Ca3Sn2O7 (Cmc21), (100) surface by r2SCAN+rVV10 -> ionization energy 4.9 eV
Cu2 S1 Se2 Sn1 (Cmc2$_{1}$), (100)-oriented surface by DFT-r2SCAN -> ionization energy 4.9 eV
Be2 Mg1 Te3 (Cmc2$_{1}$), (100)-oriented surface by r2SCAN+rVV10 -> ionization energy 6.0 eV
In2 Sn1 Te1 (I$\bar{4}$2d), (110)-oriented surface by r2SCAN+rVV10 -> ionization energy 4.7 eV